Computed values

formula  symmetry  method  nearest neighbours (V–O) [Å]  nearest neighbours (Mn–O) [Å]  nearest neighbours (Sr–O) [Å]
SrMn2V2O8  I4_1cd  r2SCAN+U  1.69  2.09  2.61